DFT results

| formula | case | method | remark | segregation energy from the film's middle (negative if favorable) [eV per Ce] |
|---|---|---|---|---|
| free-standing (001) slab of polar orthorhombic (Pca21) Hf0.5Zr0.5O2 with 6 cation layers | polar axis c, Hf and Zr in alternate planes, 1×2 cell, with 2 × (OH⁻ added on the positive face and H⁺ added on the negative face), doped with 1 Ce for Hf per 53 Å² cell, dopants in the outermost cation layer at the polarization's positive face | one-shot HSE06 on r²SCAN+rVV10 orbitals and geometries | the same calculation in r2SCAN+rVV10 missed its lab check | -0.685 |
| a free-standing (001) film of 6 cation layers cut from polar orthorhombic (Pca21) ZrO2 | polar axis c, 1×2 cell, with 2 × (OH⁻ added on the positive face and H⁺ added on the negative face), doped with 1 Ce for Zr per 53 Å² cell, dopants in the outermost cation layer at the polarization's negative face | PBEsol on r²SCAN+rVV10 geometries | the same calculation in r2SCAN+rVV10 missed its lab check | -0.596 |